Simulation summary

revPBE predicts that Ca2MgNi3H9 (P-3m1) has an atomic volume of 8.5 A^3/atom.